Computed values

| formula | symmetry | system | theory | remark | result |
|---|---|---|---|---|---|
| Zn5CdB2P2O14 | P1 | - | r²SCAN | - | harmonic average of the effective mass of holes over crystal directions 1.924 m₀ |
| Si3GeC2 | #36 | +1% [100] uniaxial strain | GLLB-SC | - | harmonic average of the effective mass of holes over crystal directions 0.730 m₀ |
| C4H5N3O5 | #2 | -3.6% (001) biaxial strain, out-of-plane dimension fixed | r²SCAN+D4 | doubtful | harmonic average of the effective mass of holes over crystal directions 3.782 m₀ |
| C8H12S4 | #2 | 1.5 GPa | LDA | - | harmonic average of the effective mass of holes over crystal directions 1.951 m₀ |
| PdS2Br6 | #2 | in the unit cell of PdSe2Br6 | LDA | doubtful | harmonic average of the effective mass of holes over crystal directions 1.592 m₀ |
| magnesium beryllium lead phosphide (MgBePb2P4) | #82 | - | GGA-PBEsol | doubtful: the gap is so narrow that the bands may be inverted | harmonic average of the effective mass of holes over crystal directions 0.110 m₀ |
| ThSeF2 | Pmmn | - | SCAN | - | harmonic average of the effective mass of holes over crystal directions 0.518 m₀ |
| ZnAc2O4 | I4/mmm | +1% biaxial strain in the (001) plane | GGA-PBEsol | - | harmonic average of the effective mass of holes over crystal directions 0.689 m₀; elastic strain energy 2.007 meV/atom; average in-plane normal stress (+ tensile, − compressive) 2.317 GPa |
| CdMg3S3Se | #38 | - | r²SCAN | - | harmonic average of the effective mass of holes over crystal directions 0.544 m₀ |
| Ag2CdSiSe3Te | #8 | 0.5 GPa | r²SCAN | - | harmonic average of the effective mass of holes over crystal directions 0.822 m₀ |
| NbSeSH | R3m | - | rVV10 | - | harmonic average of the effective mass of holes over crystal directions 1.053 m₀ |
| Cu4ScInAl2S4Se4 | C2 | -1% biaxial strain in the (100) plane | r²SCAN | - | harmonic average of the effective mass of holes over crystal directions 0.634 m₀; elastic strain energy 1.598 meV/atom; average in-plane normal stress (+ tensile, − compressive) -1.130 GPa |